Calculated properties

the ligand redistribution CuI(g) + Al(C2H5)3(g) → Cu(C2H5)(g) + Al(C2H5)2I(g) was studied in ωB97X-D3(BJ), where its Cu-C bond length in the first product (bond formed by the reaction) equals 1.92 Å, its Mayer bond order of the new Cu-C bond in the first product equals 1.09, its net atomic charge of Cu in the first product by Hirshfeld partitioning equals 0.26 e, its newly formed Al–I bond distance in product 2 equals 2.47 Å, its second-product Mayer bond order for the newly created Al–I bond equals 1.15 and its Hirshfeld charge at the Al center of the second product equals 0.51 e.